First-principles data

r2SCAN+rVV10 predicts that K2AgAs in Cmcm (at 300 K) has an a-axis phonon thermal conductivity κ_ph of 1.4 W/m·K, a lattice thermal conductivity along the b axis of 1.3 W/m·K and a c-axis lattice thermal conductivity of 1.8 W/m·K.
r2SCAN+U predicts that Al4Cr2O9 in P-3c1 (T = 600 K) has an a-axis phonon thermal conductivity κ_ph of 12 W/m·K, a lattice thermal conductivity along the b axis of 12 W/m·K and a c-axis lattice thermal conductivity of 12 W/m·K.
r²SCAN gives B2Eu3O6 in C2/c (T = 300 K) a lattice heat conductivity of 2.7 W/m·K, a lattice thermal conductivity κ_l in the absence of isotopic disorder of 2.8 W/m·K, a κ_lat (grain size 100 nm) of 2.0 W/m·K, a lattice contribution to the thermal diffusivity of 1.2 mm²/s, a constant-volume heat capacity of 2.18 MJ/(m³ K) and a heat-capacity-weighted phonon–phonon linewidth in per cent of frequency of 2.4.
r²SCAN gives BaRh2Ge4S6 in Pbca (at 300 K) a lattice heat conductivity of 3.6 W/m·K, a lattice thermal conductivity κ_l in the absence of isotopic disorder of 3.7 W/m·K, a κ_lat (grain size 100 nm) of 2.2 W/m·K, a lattice contribution to the thermal diffusivity of 1.9 mm²/s, a constant-volume heat capacity of 1.87 MJ/(m³ K) and a heat-capacity-weighted phonon–phonon linewidth in per cent of frequency of 0.95.